{"compound": "chalcopyrite ZnSiAs2", "system": "As_Zn^0, 32-atom supercell, referenced to the pure elements", "method": "PBEsol+D3(BJ)", "remark": "doubtful: it includes the strain energy of another functional's geometry", "formation enthalpy [eV]": 2.34}
{"compound": "Sn4As3", "space_group": "#166", "system": "V_As^0 (site 1 of 2), Sn-rich limit, 28-atom supercell", "method": "r2SCAN", "formation enthalpy [eV]": 1.29}
{"compound": "ZrNb3C2N2", "space_group": "#156", "system": "V_C^0 (next to 3 Nb and 3 Zr), 32-atom supercell, referenced to the pure elements", "method": "PBEsol", "formation enthalpy [eV]": 1.46}
{"compound": "Ti2CN", "space_group": "#25", "system": "V_N^0, 32-atom supercell, referenced to the pure elements", "method": "MACE-MPA-0 (machine-learned potential)", "formation enthalpy [eV]": 2.92}
{"compound": "rock-salt PbSe", "system": "H_i^0, Se-rich limit, 32-atom supercell", "method": "PBE", "formation enthalpy [eV]": 1.42}
{"compound": "corundum-type Cr2O3", "system": "Cr_i^0, Cr-rich limit, 40-atom supercell", "method": "PBEsol", "formation enthalpy [eV]": 4.00}
{"compound": "ZrTiN2O", "space_group": "#9", "system": "V_N^0 (site 2 of 2), 30-atom supercell, referenced to the pure elements", "method": "r2SCAN", "remark": "doubtful: it includes the strain energy of another functional's geometry", "formation enthalpy [eV]": 3.33}
{"compound": "ZrMoN2", "space_group": "#187", "system": "V_Zr^0, 32-atom supercell, referenced to the pure elements", "method": "PBE", "formation enthalpy [eV]": 3.30}